FInO3Se (space group P21/m) was studied in GGA-PBEsol, where its ΔHf equals -1.44 eV atom⁻¹. Within optB86b-vdW, BrCaI3K2 (space group Cm) (remark: doubtful: it includes the strain energy of another functional's geometry) is found to have a ΔHf of -1.94 eV atom⁻¹. Within vdW-DF-cx, LiBa2AgP2 (space group P-6m2) is found to have a ΔHf of -0.95 eV atom⁻¹. KAuO2 (space group C2/m) was studied in GGA-PBEsol, where its ΔHf equals -0.83 eV atom⁻¹. GaAl2BSb4 (space group P3m1) was studied in GGA-PBEsol, where its ΔHf equals 0.14 eV atom⁻¹. FeHfInIr (space group F-43m) was studied in RPA@r2SCAN, where its ΔHf equals -0.45 eV atom⁻¹. TlInCl2F4 (space group C2/m) was studied in LDA (remark: doubtful: it includes the strain energy of another functional's geometry), where its ΔHf equals -1.88 eV atom⁻¹. BeZnGe2P2As2 (space group P1) was studied in LDA, where its ΔHf equals -0.19 eV atom⁻¹.